Calculated properties

Calculations on Zr5PtZn4 in #123 with r2SCAN meta-GGA yield a ratio of absorption cross-section to particle volume for a small sphere suspended in water at wavelengths of 400 to 700 nm of 16 μm²/μm³ and a ratio of absorption cross-section to particle volume for a small sphere suspended in water at wavelengths of 700 to 1350 nm of 4.8 μm²/μm³.
Calculations on Sr5SnSe6 in C2/m with r²SCAN+rVV10 yield an n-type DOS effective mass of 1.0 mₑ, an effective density of states in the conduction band at room temperature of 2.5e+19 per cm³, a gap to the next-higher conduction band of 0.53 eV, a hole effective mass mp* of 2.7 mₑ, a mh* (DOS) of 4.0 mₑ and an effective density of states for holes at room temperature of 2e+20 per cm³.